Simulation summary

wurtzite GaN co-doped with Mg (6.25% of cation sites) and Mo (2.08% of cation sites), zero stress, single Ga44Mg3MoN48 SQS, homogeneous polarization switching via the nonpolar h-BN-like phase / r2SCAN+rVV10 / V_TS per cation 22.30 Å^3 / axial ratio c/a of the saddle-point configuration 1.407 / theoretical band gap (at the transition state) 1.19 eV
sphalerite-type AlN with Be and Zr occupying 4.17% and 4.17% of the cation sublattice, respectively, zero stress, one Al44Be2Zr2N48 special quasirandom structure (SQS) / r2SCAN+rVV10 / V per cation 20.99 Å^3
polar orthorhombic (Pca21) ZrO2 with Ti on 12.5% of the cation sites, (111) film at +2% biaxial strain, one quasi-random Zr28Ti4O64 cell, lowest unconstrained path found for polarization reversal in 32 formula units / r2SCAN+rVV10 (remark: the polar phase is strongly distorted) / V_TS per cation 33.95 Å^3 / theoretical band gap (at the transition state) 3.54 eV
polar orthorhombic (Pca21) Hf0.5Zr0.5O2 with Er on 6.25% of the cation sites and compensating vacancies on 1.56% of the O sites, (111) film, ε_xx = ε_yy = +2%, single SQS cell (Hf15Zr15Er2O63), lowest unconstrained switching pathway found, 32 f.u. switched / r2SCAN+rVV10 (remark: 4f levels left out) / V_TS per cation 34.29 Å^3 / theoretical band gap (at the transition state) 4.16 eV
wurtzite AlN co-doped with In (16.7% of cation sites) and Gd (16.7% of cation sites), zero stress, single Al32In8Gd8N48 SQS, homogeneous polarization switching via the nonpolar h-BN-like phase / r2SCAN+rVV10 (remark: 4f levels left out) / V_TS per cation 23.83 Å^3 / axial ratio c/a of the saddle-point configuration 1.310 / theoretical band gap (at the transition state) 1.94 eV
non-polar orthorhombic (Pbcn) HfO2 with Sr on 6.25% of the cation sites and compensating vacancies on 3.12% of the O sites, with the dopants filling adjacent cation planes in turn, normal to the polar phase's c axis, Hf30Sr2O62 supercell, cell shape and volume relaxed to zero stress / r2SCAN+rVV10 / V per cation 36.50 Å^3
polar Pca2₁ phase of ZrO2 with 6.25 cat.% Sc and Cl on 3.12% of anion sites, zero stress, one Zr30Sc2O62Cl2 special quasirandom structure (SQS) / r2SCAN+rVV10 / V per cation 34.39 Å^3 / mean polar shift of the anions from ideal fluorite positions 0.300 Å
polar orthorhombic (Pca21) Hf0.5Zr0.5O2 with Pr on 6.25% of the cation sites and compensating vacancies on 1.56% of the O sites, zero stress, single Hf15Zr15Pr2O63 SQS, homogeneous polarization switching via the tetragonal phase / r2SCAN+rVV10 (remark: the tetragonal structure is distorted; 4f levels left out) / V_TS per cation 34.21 Å^3 / theoretical band gap (at the transition state) 4.21 eV
wz-Zn0.67Mg0.33O with a cation-site Ca concentration of 8.33%, σ = 0, Zn28Mg16Ca4O48 SQS (one configuration), lowest path found for P reversal of 48 f.u., no constraint on the path / r2SCAN+rVV10 / V_TS per cation 23.29 Å^3 / axial ratio c/a of the saddle-point configuration 1.326 / theoretical band gap (at the transition state) 2.22 eV
layered hexagonal (held flat) Zn0.67Mg0.33O with Ca on 4.17% of the cation sites, stress-free, one quasi-random Zn30Mg16Ca2O48 cell / r2SCAN+rVV10 / V per cation 22.58 Å^3 / unit-cell c/a ratio 1.257
wurtzite GaN co-doped with Mg (8.33% of cation sites) and Si (8.33% of cation sites), (0001) film, ε_xx = ε_yy = 0%, single SQS cell (Ga40Mg4Si4N48), lowest unconstrained switching pathway found, 48 f.u. switched / r2SCAN+rVV10 / V_TS per cation 22.84 Å^3 / axial ratio c/a of the saddle-point configuration 1.656 / theoretical band gap (at the transition state) 2.25 eV
layered hexagonal phase of AlN containing magnesium at 16.7% and titanium at 16.7% of the cation sites, constrained to stay flat, wz (0001) in-plane lattice, ε_∥ = +1%, 1 SQS, Al32Mg8Ti8N48 / r2SCAN+rVV10 / V per cation 19.55 Å^3 / unit-cell c/a ratio 1.355 / average biaxial film stress σ_f (compressive negative) -22.9 GPa
wurtzite Al0.67Sc0.33N with Si on 8.33% of the cation sites and C on 8.33% of the anion sites, stress-free, one quasi-random Al28Sc16Si4C4N44 cell, uniform polarization reversal through the layered hexagonal structure / r2SCAN+rVV10 / V_TS per cation 21.94 Å^3 / axial ratio c/a of the saddle-point configuration 1.287 / theoretical band gap (at the transition state) 1.64 eV
sphalerite-type AlN with Sr and Sn occupying 12.5% and 12.5% of the cation sublattice, respectively, zero stress, one Al36Sr6Sn6N48 special quasirandom structure (SQS) / r2SCAN+rVV10 / V per cation 23.92 Å^3
wz-BeO with a cation-site Zn concentration of 41.7%, zero stress, single Be28Zn20O48 SQS, homogeneous polarization switching via the nonpolar h-BN-like phase / r2SCAN+rVV10 / V_TS per cation 18.18 Å^3 / axial ratio c/a of the saddle-point configuration 1.566 / theoretical band gap (at the transition state) 3.34 eV
polar orthorhombic (Pca21) Hf0.5Zr0.5O2 with Be on 3.12% of the cation sites and compensating vacancies on 1.56% of the O sites, (001) layer under equibiaxial strain of 0%, one Zr16Hf15BeO63 special quasi-random cell, domain-wall-free switching through Pbcm with oxygen displaced across the cation layers / r2SCAN+rVV10 / V_TS per cation 32.80 Å^3 / theoretical band gap (at the transition state) 3.97 eV
polar orthorhombic (Pca21) ZrO2 with Ca on 6.25% of the cation sites and compensating vacancies on 3.12% of the O sites, (001) layer under equibiaxial strain of +2%, one Zr30Ca2O62 special quasi-random cell, domain-wall-free switching through Pbcm with oxygen displaced across the cation layers / r2SCAN+rVV10 (remark: the polar phase is strongly distorted) / V_TS per cation 34.19 Å^3 / theoretical band gap (at the transition state) 3.50 eV
polar orthorhombic (Pca21) HfO2 with Y on 12.5% of the cation sites and W on 6.25% of the cation sites, stress-free, one quasi-random Hf26Y4W2O64 cell / r2SCAN+rVV10 / V per cation 33.78 Å^3 / mean polar shift of the anions from ideal fluorite positions 0.271 Å
Ca-doped antipolar orthorhombic Pbca HfO2 with 6.25% Ca on the cation sites and 3.12% charge-compensating O vacancies on the O sites, ε_xx = ε_yy = +2% referred to the polar phase's (111) plane, this phase's own lowest-energy orientation, one SQS realization, Hf30Ca2O62 / r2SCAN+rVV10 / V per cation 34.08 Å^3 / average biaxial film stress σ_f (compressive negative) 7.6 GPa
polar orthorhombic (Pca21) HfO2 with Gd on 6.25% of the cation sites and compensating vacancies on 1.56% of the O sites, film orientation (111), biaxial strain -1%, one Hf30Gd2O63 SQS, switching path: uniform, polar ↔ spacer layer swap / r2SCAN+rVV10 (remark: 4f levels left out) / V_TS per cation 33.26 Å^3 / theoretical band gap (at the transition state) 4.18 eV
polar orthorhombic (Pca21) Hf0.75Zr0.25O2 with Gd on 6.25% of the cation sites and compensating vacancies on 1.56% of the O sites, σ = 0, Hf23Zr7Gd2O63 SQS (one configuration), lowest path found for P reversal of 32 f.u., no constraint on the path / r2SCAN+rVV10 (remark: 4f levels left out) / V_TS per cation 33.41 Å^3 / theoretical band gap (at the transition state) 3.97 eV
antipolar orthorhombic (Pbca) HfO2 with In on 6.25% of the cation sites and compensating vacancies on 1.56% of the O sites, clamped to the polar phase's (111) plane at -2% biaxial strain, in its own lowest orientation, one quasi-random Hf30In2O63 cell / r2SCAN+rVV10 / V per cation 32.29 Å^3 / average biaxial film stress σ_f (compressive negative) -8.6 GPa
orthorhombic Pca2_1 ZrO2:Ca (3.12% of cation sites) with compensating vacancies on 1.56% and additional uncompensated vacancies on 3.12% of the O sites, mechanically free, single SQS configuration Zr31CaO61, uniform polarization flip, spacer layers turn polar and polar layers turn into spacers / r2SCAN+rVV10 (remark: an electronic state is unsure) / V_TS per cation 34.00 Å^3 / theoretical band gap (at the transition state) 1.30 eV
polar orthorhombic (Pca21) ZrO2 with Zn on 3.12% of the cation sites and compensating vacancies on 1.56% of the O sites, (111) film at -2% biaxial strain, one quasi-random Zr31ZnO63 cell, lowest unconstrained path found for polarization reversal in 32 formula units / r2SCAN+rVV10 / V_TS per cation 33.50 Å^3 / theoretical band gap (at the transition state) 3.92 eV